DFT results

r2SCAN on HSE06 geometries predicts that Ag<sub>Si</sub> in alpha-quartz silicon(IV) oxide (charge -2, spin 1/2, about C2 symmetry, nucleus: O with 2 Si at 1.62 to 1.65 Å, 4.43 Å from the atom with the most spin, mean of 2 alike) has a quadrupole coupling eQVzz/h of ¹⁷O of -4.56 MHz and a net spin on the atom (in its Voronoi cell) of 0.011 electrons. HSE06 predicts that B<sub>i</sub> in m-hafnium(IV) oxide (charge +2, spin 1/2, about C1 symmetry, nucleus: O with 1 B at 1.44 Å and 3 Hf at 2.20 to 2.31 Å, 1.44 Å from the atom with the most spin) (remark: this charge is never the stable one; the sign means little, as η is near 1) has a quadrupole coupling eQVzz/h of ¹⁷O of -3.64 MHz and a field-gradient asymmetry η of 0.98. r2SCAN on HSE06 geometries predicts that F<sub>O</sub> in sapphire (aluminum(III) oxide) (charge 0, spin 1/2, about C2 symmetry, nucleus: O with 4 Al at 1.86 to 1.99 Å, 1.89 Å from the atom with the most spin, mean of 2 alike) (remark: this charge is never the stable one) has a quadrupole coupling eQVzz/h of ¹⁷O of 2.28 MHz and a net spin on the atom (in its Voronoi cell) of 0.018 electrons. r2SCAN on HSE06 geometries predicts that the H<sub>i</sub>-H<sub>i</sub> complex in hafnium zirconate (Pc, no. 7) (polar orthorhombic phase, Hf and Zr in alternate (001) planes, charge -1, spin 1/2, about C1 symmetry, nucleus: O with 1 H at 2.02 Å, 2 Hf at 2.06 to 2.07 Å and 1 Zr at 2.25 Å, 2.25 Å from the atom with the most spin) (remark: this charge is never the stable one) has a quadrupole coupling eQVzz/h of ¹⁷O of 1.31 MHz and a net spin on the atom (in its Voronoi cell) of 0.022 electrons. r2SCAN on HSE06 geometries predicts that Os<sub>Ga</sub> in indium gallium zinc oxide (P2/m, no. 10) (Ga and Zn ordered in rows, charge +3, spin 1, about Cs symmetry, nucleus: O with 1 Os at 1.76 Å and 2 Zn at 2.15 Å, 1.76 Å from the atom with the most spin) has a quadrupole coupling eQVzz/h of ¹⁷O of 6.25 MHz and a net spin on the atom (in its Voronoi cell) of 0.160 electrons.